First-principles data

Q: What does r²SCAN give for amorphous Si88Ba12 oxynitride with 36% N (remark: a learned potential made the glass)?
A: The static dielectric constant is 7.18.

Task: estimate the r2SCAN+rVV10 result for a-B₁₀C₄₆H₃₂Si₁₂ (ρ = 2.359 g/cm³) (remark: a learned potential made the glass).
Answer: elastic modulus (E) 211 GPa, average distance between bonded atoms 1.695 Å, formation energy per atom (E_form) 0.217 eV per atom and p 9.4 GPa

Task: estimate the r²SCAN result for a-HfO₂–Al₂O₃–MgO (79.8 mol% HfO₂, 12.4 mol% Al₂O₃, 7.9 mol% MgO) (remark: a learned potential made the glass).
Answer: static dielectric constant 16.2

Q: What does r²SCAN give for a-Al₂O₃–Sc₂O₃–HfO₂ (55.1 mol% Al₂O₃, 31.8 mol% Sc₂O₃, 13.1 mol% HfO₂) (remark: a learned potential made the glass)?
A: The static dielectric constant is 12.9.